DFT results

Crystal, Symmetry, Case, Functional, Result
Mg2Sc3Ag3, No. 2, -, hybrid DFT (HSE06), mean density of states in a window of roughly ±0.4 eV centred on EF 0.546 states/eV per atom
LaCr6S8, No. 148, "neutral boron at an interstitial site, 30-atom host supercell", DFT (r2SCAN), mean density of states in a window of roughly ±0.4 eV centred on EF 0.457 states/eV per atom
Ba6Al2Sb4SO17, No. 12, -, HSEsol, mean density of states in a window of roughly ±0.4 eV centred on EF 0.056 states/eV per atom
In2CuAu3Sn3, P3m1, "Zn substituting for In (4-fold site), 1 in 8", DFT (PBEsol), mean density of states in a window of roughly ±0.4 eV centred on EF 0.350 states/eV per atom
TaNiSi, No. 189, "arsenic atom occupying a silicon lattice site (next to 3 Ni and 6 Ta), 11.1% As doping", HLE17, mean density of states in a window of roughly ±0.4 eV centred on EF 0.706 states/eV per atom
HfFe4Al, No. 216, -, DFT (LDA), mean density of states in a window of roughly ±0.4 eV centred on EF 0.883 states/eV per atom; spin polarization near EF -3.61 %; maximum site-projected spin moment 1.583 Bohr magnetons
Ti6PtSn, No. 200, "neutral vacant tin site, 32-atom host supercell", EV93, mean density of states in a window of roughly ±0.4 eV centred on EF 1.286 states/eV per atom
BaAu3Ge, No. 12, "arsenic atom occupying a germanium lattice site, 1 out of 6", WC, mean density of states in a window of roughly ±0.4 eV centred on EF 0.372 states/eV per atom
Pt4SSe5Te2, No. 156, "iodine atom occupying a tellurium lattice site (site 1 of 2), 1 out of 6", HSE06+D3(BJ), mean density of states in a window of roughly ±0.4 eV centred on EF 0.243 states/eV per atom
Au4Ag5InSn2, No. 156, "neutral silver antisite on the indium site, 48-atom host supercell", vdW-DF-cx, mean density of states in a window of roughly ±0.4 eV centred on EF 0.308 states/eV per atom
Ir2CoNiAl4, No. 123, -, DFT (r2SCAN), mean density of states in a window of roughly ±0.4 eV centred on EF 0.296 states/eV per atom; spin polarization near EF 20.70 %; maximum site-projected spin moment 1.061 Bohr magnetons
UCu2As2, No. 164, "platinum atom occupying a copper lattice site, 1 out of 12", DFT (PBEsol), mean density of states in a window of roughly ±0.4 eV centred on EF 1.057 states/eV per atom; spin polarization near EF 84.64 %; total magnetic moment per cell 11.01 Bohr magnetons; maximum site-projected spin moment 1.780 Bohr magnetons